Computed values

r²SCAN gives YFe5 [F-43m] a heat of formation of 0.1 eV per atom.
r²SCAN+U gives triclinic iron osmium oxide (Fe3OsO7) [P-1, No. 2] a heat of formation of -1.5 eV per atom.
r²SCAN+rVV10 gives BiSnCl5 [P21/c] a heat of formation of -1.2 eV per atom.
r²SCAN gives hexagonal cobalt zinc boride (CoZnB) [P6/mmm, No. 191] a heat of formation of 0.1 eV per atom.
r²SCAN+rVV10 predicts that OsGa2 [I4/mmm] has a heat of formation of -0.2 eV per atom.
r²SCAN+rVV10 gives orthorhombic InHfSbS5 [Pnma, No. 62] a heat of formation of -1.0 eV per atom.
r²SCAN predicts that triclinic magnesium iron oxide (Mg8Fe2O11) [P-1, No. 2] has a heat of formation of -2.6 eV per atom.
r²SCAN predicts that orthorhombic Ti-Ag-Hg compound TiAg5Hg [Pmma, No. 51] has a heat of formation of 0.0 eV per atom.